Q: What does r2SCAN+D3(BJ) give for Te on the Se site (Te_Se) (site 3 of 5) in monoclinic Mo3NbS3Se5 [#8] (sublattice concentration 1/10)?
A: The N(E) within ~0.4 eV of EF is 0.325 states/eV per atom.

Task: estimate the r2SCAN+rVV10 result for a neutral missing Hf atom (v_Hf) (3-fold site) in AlHf3C2 MAX phase (calculated in a cell of 36 atoms).
Answer: N(E) within ~0.4 eV of EF 0.272 states/eV per atom

Task: estimate the mBEEF result for a neutral Sc antisite on the Zn site (Sc_Zn) in tetragonal SnZn2Sc2 [#127] (calculated in a cell of 30 atoms).
Answer: N(E) within ~0.4 eV of EF 0.539 states/eV per atom

Q: What does HSEsol give for a neutral In-on-Nb antisite in NbFe2In [Fm-3m] (32-atom cell)?
A: The N(E) within ~0.4 eV of EF is 0.336 states/eV per atom.

Q: What does vdW-DF3-opt1 give for L21 CuNi2Sb?
A: The N(E) within ~0.4 eV of EF is 0.525 states/eV per atom.

Task: estimate the DFT-LDA result for monoclinic Ag7Pd2Ba3 [#12].
Answer: N(E) within ~0.4 eV of EF 0.439 states/eV per atom

Q: What does HSE12s give for a neutral missing Rh atom (v_Rh) (site 1 of 2) in tetragonal Al5PtRh4 [#123] (calculated in a cell of 40 atoms)?
A: The N(E) within ~0.4 eV of EF is 0.245 states/eV per atom.

Q: What does hybrid DFT (HSE06) give for Ge on the Pt site (Ge_Pt) in trigonal In3Pt2 [#164] (sublattice concentration 1/12)?
A: The N(E) within ~0.4 eV of EF is 0.235 states/eV per atom.

Task: estimate the DFT (PBEsol) result for a neutral missing Sb atom (v_Sb) in tetragonal SnGaAu4Sb2 [#139] (calculated in a cell of 32 atoms).
Answer: N(E) within ~0.4 eV of EF 0.442 states/eV per atom

Task: estimate the DFT-LDA result for Ta on the W site (Ta_W) in rhombohedral WRbCl6 [#166] (sublattice concentration 1/4) (remark: doubtful: the cells may be in different spin or electronic states, so their differences needn't come from the stated change).
Answer: N(E) within ~0.4 eV of EF 0.701 states/eV per atom

Task: estimate the r2SCAN+rVV10 result for Ti6PtGe2 [P-62m].
Answer: N(E) within ~0.4 eV of EF 0.924 states/eV per atom

Q: What does r2SCAN+D3(BJ)-ATM give for a neutral missing Cu atom (v_Cu) in tetragonal Cu2CaSr2 [#127] (calculated in a cell of 30 atoms)?
A: The N(E) within ~0.4 eV of EF is 0.655 states/eV per atom.

Task: estimate the MVS result for Si substituting for Sb (next to 3 Ag) in Ba2AgAuSb2 [P-6m2] (1 in 8).
Answer: N(E) within ~0.4 eV of EF 0.205 states/eV per atom

Task: estimate the r2SCAN+D3(BJ) result for monoclinic V2SnPtSe8 [#12].
Answer: N(E) within ~0.4 eV of EF 0.527 states/eV per atom, degree of spin polarisation around EF 56.64 % and maximum atom-resolved spin moment 1.502 μB

Task: estimate the DFT (PBEsol) result for rhombohedral AlPtLa2 [#160].
Answer: N(E) within ~0.4 eV of EF 0.711 states/eV per atom

Task: estimate the hybrid DFT (HSE06) result for Zn substituting for Mg (next to 6 Mg and 8 Sc) in Mg5Sc6Al [Cmmm] (1 in 15).
Answer: N(E) within ~0.4 eV of EF 0.689 states/eV per atom

Q: What does hybrid DFT (HSE06) give for tetragonal Ga2ZnAuSr [#119]?
A: The N(E) within ~0.4 eV of EF is 0.368 states/eV per atom.

Q: What does r2SCAN+rVV10 give for Cu on the Zn site (Cu_Zn) (site 2 of 3) in orthorhombic SnZn4Au3Ba2 [#21] (sublattice concentration 1/12)?
A: The N(E) within ~0.4 eV of EF is 0.458 states/eV per atom.

Q: What does DFT-LDA give for a neutral missing S atom (v_S) in rhombohedral NiTeS2 [#166] (calculated in a cell of 28 atoms)?
A: The N(E) within ~0.4 eV of EF is 0.589 states/eV per atom.

Task: estimate the r2SCAN+D3(BJ)-ATM result for a neutral missing Sb atom (v_Sb) in monoclinic AlSbSe4 [#12] (calculated in a cell of 36 atoms).
Answer: N(E) within ~0.4 eV of EF 0.194 states/eV per atom

Q: What does DFT (r2SCAN) give for Rh substituting for Ti in B2 TiRu [Pm-3m] (1 in 16)?
A: The N(E) within ~0.4 eV of EF is 0.416 states/eV per atom.

Task: estimate the hybrid DFT (HSE06) result for Li on the Ag site (Li_Ag) in tetragonal AgAu4 [#139] (sublattice concentration 1/5).
Answer: N(E) within ~0.4 eV of EF 0.214 states/eV per atom

Task: estimate the DFT (r2SCAN) result for a neutral missing Hf atom (v_Hf) in rhombohedral Ti4HfC2N3 [#160] (calculated in a cell of 40 atoms).
Answer: N(E) within ~0.4 eV of EF 0.267 states/eV per atom

Q: What does DFT (r2SCAN) give for Pd on the Ag site (Pd_Ag) (next to 3 In and 6 Sr) in trigonal InAgSr [#157] (sublattice concentration 1/9)?
A: The N(E) within ~0.4 eV of EF is 0.542 states/eV per atom.

Q: What does rVV10 give for a neutral W antisite on the Ta site (W_Ta) (site 1 of 2) in trigonal MoWTa2S8 [#156] (calculated in a cell of 48 atoms)?
A: The N(E) within ~0.4 eV of EF is 0.319 states/eV per atom.

Q: What does r2SCAN+D3(BJ)-ATM give for Zr substituting for Y (6-fold site) in Y5In3 [C2/c] (1 in 20) (remark: doubtful: the average over energy may be far from the value at the Fermi level itself, and can even change the other way)?
A: The N(E) within ~0.4 eV of EF is 0.797 states/eV per atom.

Task: estimate the HISS result for a neutral Au vacancy (next to 12 Au) in NiAu7 [Fm-3m] (32-atom cell) (remark: doubtful: the average over energy may be far from the value at the Fermi level itself, and can even change the other way).
Answer: N(E) within ~0.4 eV of EF 0.277 states/eV per atom

Task: estimate the optPBE-vdW result for As on the Sb site (As_Sb) in hexagonal CuSc4C2Sb [#187] (sublattice concentration 1/4).
Answer: N(E) within ~0.4 eV of EF 0.526 states/eV per atom

Q: What does DFT (r2SCAN) give for tetragonal ZnAgAuPt [#99]?
A: The N(E) within ~0.4 eV of EF is 0.270 states/eV per atom.

Q: What does hybrid DFT (HSE06) give for a neutral missing Pt atom (v_Pt) (next to 3 Ga) in hexagonal GaPt2Mg4Si [#187] (calculated in a cell of 32 atoms)?
A: The N(E) within ~0.4 eV of EF is 0.174 states/eV per atom.

Q: What does BLYP give for Pb substituting for Bi in Ti6NbBi [Amm2] (1 in 4)?
A: The N(E) within ~0.4 eV of EF is 1.270 states/eV per atom.

Task: estimate the DFT (PBEsol) result for cubic ZnRhSc2 [#225].
Answer: N(E) within ~0.4 eV of EF 0.631 states/eV per atom